r2SCAN+rVV10 predicts that initially bare hexagonal La2O3(0001) after adsorption of 1.7 HCl per nm² (in-plane supercell area: 1.20 nm2) (remark: from a provisional projection) has a mean ICOHP of the intact back bonds to O before the modification (surface La bonded to 1 Cl of the added atoms) of -3.24 eV and a mean ICOHP of the intact back bonds to O after the modification (surface La bonded to 1 Cl of the added atoms) of -3.06 eV.